First-principles data

At the harmonic transition-state theory on RPBE//rev-vdW-DF2 level, the reaction SiF3CH3* → CH3* + SiF3* on Pt(111) (remark: the reactant is unbound in this method, so this means little) shows a log10 of the forward rate constant in s⁻¹ at 200 °C of -6.5, a log10 of the forward rate constant in s⁻¹ at 300 °C of -3.4 and a log10 of the forward rate constant in s⁻¹ at 400 °C of -1.3.
At the HSE06 on r2SCAN geometries level, an O atom (bonded to 2 Ga and 1 Zn; 3.21 Å from the defect) at interstitial H (charge -1; as H on metal; nearest metals Ga at 1.6 Å, Zn at 1.8 Å, Ga at 2.9 Å, Ga at 3.2 Å and Zn at 3.2 Å) in amorphous Ga-Zn oxide (Ga:Zn = 2:1) (remark: such values missed their lab check; a learned potential made the glass; usually not the lowest form at this charge) shows an electric quadrupole coupling constant C_Q of the O-17 nucleus of 6.09 MHz.